Crystal; Symmetry; Case; Functional; Remark; Result
gaseous Ga(EtCp)Me2⁻; -; doublet, anion of: (ethylcyclopentadienyl)dimethylgallium; ωB97X-D3(BJ); -; "Hirshfeld spin population per methyl ligand (minimum value) 0.09; maximum Hirshfeld α − β electron population of any one Me ligand 0.10"
isolated system of one neutral chromium atom and one neutral tantalum atom; -; CM-frame energies, classical scattering off the repulsive wall of the lowest electronic state found; scalar-relativistic LDA; not checked against measurements; "cross section for momentum transfer at an energy of 100 eV 3.74 Å²; cross section for momentum transfer at an energy of 300 eV 2.52 Å²; cross section for momentum transfer at an energy of 1000 eV 1.49 Å²; cross section for momentum transfer at an energy of 3000 eV 0.815 Å²"
rock-salt magnesia; -; oxygen–magnesium divacancy (V_{O}–V_{Mg}), charge -1, spin 1/2, about C4v symmetry, nucleus: O with 6 Mg at 2.09 to 2.11 Å, 6.33 Å from the atom with the most spin, mean of 4 alike; r²SCAN on HSE06 geometries; in a test radical the isotropic part was over 25% off the all-electron value; "¹⁷O A_iso -1.43 MHz; axial component of the ¹⁷O hyperfine tensor, (A∥ − A_iso)/2 -0.14 MHz"
gaseous WO2(NH2); -; name: amidodioxotungsten; ωB97M-V without VV10//ωB97X-D3(BJ); -; permanent electric dipole moment 4.86 D
a free-standing (001) film of 6 cation layers cut from polar orthorhombic (Pca21) ZrO2; -; polar axis c, 1×2 cell, with 1 × (OH⁻ added on the positive face and H⁺ added on the negative face) per 53 Å² cell; one-shot HSE06 on r²SCAN+rVV10 orbitals and geometries; "not checked against measurements; sensitive to the arrangement of H; the k-mesh can miss a band edge"; "ionization potential E_vac − E_VBM at the positively polarized surface 8.79 eV; ionisation potential at the negatively polarised face 7.57 eV; electron affinity (positive polarization face) 3.60 eV; EA (negative polar face) 2.38 eV; computed band gap (counting any surface states) 5.19 eV"
wurtzite GaN with In on 8.33% of the cation sites; -; (0001) film at +2% biaxial strain, one quasi-random Ga44In4N48 cell; LDA; not checked against measurements; √(C33^D/ρ) 7.60 km/s
amorphous In-Ga-Zn oxide (In:Ga:Zn = 1:3:2); -; "Ga atom (bonded to 4 O; 3.04 Å from the defect) at an O vacancy (charge +2; the missing O was bonded to 1 In and 3 Ga; nearest metals Ga at 2.2 Å, In at 2.3 Å, Ga at 2.5 Å, Ga at 2.6 Å and Ga at 3.0 Å)"; r2SCAN; "such values missed their lab check; a learned potential made the glass"; "C_Q(⁷¹Ga) 12.5 MHz; quadrupolar asymmetry parameter ηQ 0.66"
gas-phase dissociative ionization e⁻ + IrCp(C2H4) → Ir(C2H4)⁺ + Cp + 2 e⁻; -; -; ωB97M-V//ωB97X-D3(BJ); not checked against measurements; 0 K thermochemical threshold energy 11.29 eV
adsorbed CH on N/Ti-terminated TiN(100); -; -; rev-vdW-DF2; -; "shortest C-N distance (adsorbate C, surface N) 1.41 Å; shortest C-Ti distance (adsorbate C, surface Ti) 2.19 Å; r(C–H) within the adsorbate 1.11 Å"
N adsorbed on clean Al(111), coverage 7.3 nm⁻²; -; reaction NH3(g) → N(surface) + 3/2 H2(g), 0.83 nm² slab cell; RPBE//r²SCAN+rVV10; "r2SCAN+rVV10 missed its lab check; a rebuilt layer, which a real surface needn't reach"; mean energy change of the reaction on going from zero to this coverage -0.28 eV
amorphous SiO_x network with stoichiometry x = 1.75 (represented by Si40O70); -; one H2O molecule; transition-state theory on r²SCAN on r²SCAN+rVV10 geometries; "not checked against measurements; the glass is a bond-switching model; uncertain by an order of magnitude or more; a real film may be far more permeable"; "log₁₀[P/(mol m⁻¹ s⁻¹ Pa⁻¹)] for the dilute gas at 200 °C, 5-cell median -21.4; log₁₀[P/(mol m⁻¹ s⁻¹ Pa⁻¹)] for the dilute gas at 400 °C, 5-cell median -19.6; log₁₀[P/(mol m⁻¹ s⁻¹ Pa⁻¹)] for the dilute gas at 900 °C, 5-cell median -17.6"
amorphous indium gallium zinc oxide with an atomic ratio of In:Ga:Zn = 1:1:4; -; "Zn atom (bonded to 4 O; 3.64 Å from the defect) at interstitial H (charge +1; as a hydroxyl; nearest metals Ga at 2.5 Å, Zn at 2.5 Å, Zn at 2.5 Å, Zn at 2.6 Å and Zn at 2.9 Å)"; HSE06 on r²SCAN geometries; "such values missed their lab check; a learned potential made the glass"; ⁶⁷Zn quadrupolar coupling constant C_Q 12.7 MHz
reaction Ti(N(CH3)2)2* → Ti(N(CH3)2)* + N(CH3)2* on Si-terminated TiSi(210) (axes b < c < a); -; -; harmonic transition-state theory on rev-vdW-DF2; "this method missed its lab check on barriers; the saddle has no imaginary mode on a rigid slab"; "log10 k_fwd (s⁻¹) at 200 °C 2.0; log10 k_fwd (s⁻¹) at 300 °C 4.1; log10 k_fwd (s⁻¹) at 400 °C 5.5; log10 kb (s⁻¹ per site, unit coverages) at 300 °C 12.7"
dried amorphous SiO2 substrate with exposed, strained silicon sites and 1.4 × 10¹⁴ free OH groups per cm²; -; "surface O atom (bonded to Si, and to Hf of the adsorbate; 0.2 Å below the adsorbate-free surface's top heavy atom; one of 2 alike) beside reacted HfF4 (split into F2Hf (on O) and 2 × F (on Si)), surface concentration Γ = 0.69 nm⁻²"; r²SCAN on r²SCAN+rVV10 geometries; "one small patch, and a learned potential made the glass; the surface is metastable, as it has a lower form; other products may be lower"; "ground-state QTAIM charge of O -1.44 e; net Bader charge of the core-ionized oxygen atom, core-hole charge included -0.81 e; highest minus lowest initial-state O 1s core-level shift (CLS) among like atoms 0.06 eV"
amorphous In-Zn-O with In:Zn = 1:3; -; "Zn atom (with a share of the trapped electrons; neighbours O at 1.98, 2.06 and 2.15 Å; nearest metal Zn at 2.44 Å; 1.75 Å from the defect) at an O vacancy holding one H (charge -1; as H on metal; the missing O was bonded to 4 Zn; nearest metals Zn at 1.3 Å, Zn at 1.7 Å, Zn at 1.7 Å, Zn at 2.8 Å and In at 3.3 Å)"; HSE06 ΔSCF on r²SCAN geometries; "not checked against measurements; a learned potential made the glass; it may ionize in a larger cell; metals trap two of the electrons, and in HSE06 such forms are almost never as stable as charge +1; includes a lasting rearrangement of the glass; without the cell's charged background, about 0.2 eV higher per unit of positive charge"; Zn 2p core-level binding energy shift relative to the Zn average in the defect-free film -0.41 eV
HF-assisted water attack on SiH2(SiH3)–F (molecular model of halogen-etched silicon) with Si–F bond rupture in aqueous solution; -; microsolvated by 3 extra waters, 1 mol/L etchant, associative route; PBE0-D3(BJ)/SMD//B3LYP-D4; this method missed its lab check; "ΔG of the reactant complex vs. separated reactants (25 °C) 28.5 kJ mol⁻¹; Gibbs free energy of the intermediate (adduct) relative to the separated reactants at 25 °C 33.2 kJ mol⁻¹; ΔG(separated reactants → TS2) for Si–F bond cleavage with 2 transfers of H at 25 °C 59.0 kJ mol⁻¹; Gibbs free energy change from the separated reactants to the product complex at 25 °C 34.7 kJ mol⁻¹"
surface formed by adsorbing HF on bare GaAs(110) at an areal density of 0.7 nm⁻²; -; reaction HF(g) → HF(surface, split or whole), 1.35 nm² slab cell; (RPA+rSE)@PBEsol//r²SCAN+rVV10; r2SCAN+rVV10 missed its lab check on metals; mean energy change of the reaction on going from zero to this coverage -1.05 eV
SiMe3(OMe) adsorbed on hydroxylated monoclinic HfO2(-111), with 2.3 terminal OH and 2.3 bridging OH per nm²; -; coverage 0.76 per nm², reacted: split into SiC3H9 (on O) and CH3O (on Hf), 1 Si-O bond opened; RPBE-D3//r²SCAN+rVV10; "not checked against measurements; other products may be lower"; reactive adsorption energy E_ads vs. gas-phase adsorbate (more negative = stronger binding) -1.26 eV
bixbyite indium sesquioxide; Ia-3, no. 206; Sr at the In position, -1 charge state, on the S6 indium site; PBEsol; -; "Sr self-force constant along the softest principal axis 5.6 eV/Å²; intermediate principal value of the onsite force-constant tensor Φii of the strontium atom 13.4 eV/Å²; Sr self-force constant along the stiffest principal axis 13.4 eV/Å²"
an isolated pair of neutral Y and Pb atoms; -; lowest electronic state found, relative to the separate atoms; scalar-relativistic PBE0; "not checked against measurements; lacks spin-orbit coupling, which matters here"; "pair interaction energy at an interatomic distance of 1.8 Å 12.15 eV; pair interaction energy at an interatomic distance of 2 Å 4.710 eV; pair interaction energy at an interatomic distance of 2.2 Å 1.155 eV; pair interaction energy at an interatomic distance of 2.4 Å -0.557 eV; pair interaction energy at an interatomic distance of 2.6 Å -1.443 eV"
an O vacancy with added H near the interface of amorphous HfO2 on amorphous InGaZnO4; -; 5.7 Å into the amorphous HfO2 from interface 1; HSE06; "one site in one model; a lower structure may be missing; the passivant doesn't stay bonded at the defect; includes a wider rearrangement of the stack; not checked against measurements"; "binding energy of H relative to a free H atom (positive if bound), Fermi level at the VBM of amorphous InGaZnO4 5.90 eV; detachment energy of hydrogen as a free atom when the Fermi level lies at midgap of amorphous InGaZnO4 4.59 eV; Eb(H) at EF = EC of a-InGaZnO4 (vs. free H atom, Eb > 0 means bound) 3.28 eV"
low-density a-InGaZnO4 model with ρ = 5.24 g·cm⁻³; -; O atom (bonded to 1 In and 2 Ga at 1.86 to 2.12 Å), melt-quench model no. 5, without defects; HSE06 on r²SCAN geometries; "such values missed their lab check; a learned potential made the glass"; ¹⁷O NMR quadrupolar coupling parameter C_Q 5.68 MHz
the gas-phase dissociative electron attachment e⁻ + VCl3(SH) → VCl2(SH) + Cl⁻; -; -; CCSD(T)//ωB97X-D3(BJ); "not checked against measurements; some of this molecule's thresholds have a large triples correction"; 0 K thermochemical threshold energy -0.14 eV
isolated system of one neutral indium atom and one neutral mercury atom; -; lowest-energy state found, with respect to the isolated atoms; scalar-relativistic r²SCAN; not checked against measurements; "pair interaction energy at an interatomic distance of 0.9 Å 516.5 eV; pair interaction energy at an interatomic distance of 1 Å 330.2 eV; pair interaction energy at an interatomic distance of 1.1 Å 215.2 eV; pair interaction energy at an interatomic distance of 1.2 Å 142.1 eV; pair interaction energy at an interatomic distance of 1.3 Å 92.99 eV; pair interaction energy at an interatomic distance of 1.4 Å 61.05 eV"